Computed values

Ru(10-10) with 4.4 F per nm² on its terrace, etch step *RuF2 + *F → RuF3(g) (the Ru is an adatom, and takes F from the terrace), 0.92 nm² cell
functional: rev-vdW-DF2//r²SCAN+rVV10
remark: not checked against measurements; its electronic state is in doubt; r2SCAN+rVV10's magnetism here may be an artefact; the open-shell product is less sure
highest overall barrier between any state and a later state, with the desorption step counted: 4.79 eV

α-cristobalite SiO2(101) slab with 4.9 single Si–OH groups per square nanometer of surface, reaction O-H* + ZrCp(NMe2)3 → O-Zr(NMe2)3* + CpH (first ligand exchange), slab area 1.63 nm² per cell
functional: r²SCAN+rVV10
remark: this method missed its lab check on barriers; a barrierless path may exist; a higher saddle may lie on the way; includes a rearrangement after desorption
overall barrier height including desorption, max(Ej − Ei) over all states i and later states j: 0.83 eV